## GaSeO (P1)
MACE-MPA-0 (machine-learned potential) results
remark: doubtful
heat of formation: -1.1 eV per atom

## HgCl$_2$ (R$\bar{3}$m), in the CdCl$_2$ lattice
DFT-HSE06 results
computed energy gap: 3.2 eV
experiment: unstrained HgCl2 (Pnma): band gap = 4.4 eV

## Sr2Au2PAs (P-6m2), +2.4% uniaxial strain along [11-20]
MACE-MPA-0 (machine-learned potential) results
average volume per atom: 25 Å³ per atom

## Y$_4$Al$_3$N$_7$ (R3m)
r²SCAN+rVV10 results
hole eff. mass (directional harmonic avg.): 0.475 m_e

## MoReSe$_4$, 2D sheet, uniaxially strained by +1% along a shortest lattice vector, transverse dimensions unchanged
PET-OMat-S (machine-learned potential) results
energy relative to the unstrained structure: 0.514 meV atom⁻¹
uniaxial stress (tension positive): 0.575 N/m

## NbNi$_8$ (I4/mmm)
SevenNet-0 (machine-learned potential) results
second-order elastic constant C$_{44}$: 96.24 GPa
ν$_H$: 0.342
longitudinal sound speed in the polycrystalline material: 5.801 km s⁻¹
isotropic aggregate V$_S$: 2.844 km s⁻¹
Debye temperature from elastic wave velocities: 422.3 K

## Rh$_8$Li$_3$ZnGe$_4$ (I4/mmm)
GAM results
average DOS within approximately ±0.4 eV of the Fermi level: 0.294 states/eV per atom

## Ba2LaSbO6 (R-3), -1% biaxial strain in the (0001) plane
DFT-PBEsol results
a-axis lattice constant: 6.053 Å
c: 14.90 Å
crystal density: 6.653 g/cm3
average nearest-neighbour interatomic distance: 2.177 Å
shortest O nearest-neighbour distance: 2.002 Å
maximum first-shell O–neighbour separation r$_{max}$: 2.002 Å

## Al3BiTe2 (I4/mmm)
DFT-HSE06 results
remark: doubtful: it includes the strain energy of another functional's geometry
heat of formation: -0.1 eV per atom

## NiO (P3m1)
PBEsol+DMFT results
largest long-lived d-shell local moment in the paramagnetic state: 1.894 Bohr magnetons
largest instantaneous d-shell magnetic moment: 1.925 Bohr magnetons

## D019 Ti$_3$In, -1% [1$\bar{1}$00] uniaxial strain
r²SCAN-L results
average DOS within approximately ±0.2 eV of the Fermi level: 0.943 states/eV per atom

## PdTe (F-43m)
DFT-PBEsol results
heat of formation: -0.1 eV per atom
experiment: PdTe (P63/mmc): formation enthalpy = -9 kcal/mol (298 K)